Crystal  Space group  Case  Method  Mean surface energy [J/m²]  Mean tensile surface stress averaged over directions [N/m]
hexagonal SnInZr6(10-11)  P-6m2  2 Zr termination above 2 Zr and ZrSn and, on the other side, ZrIn termination above ZrSn  r²SCAN  1.80  1.9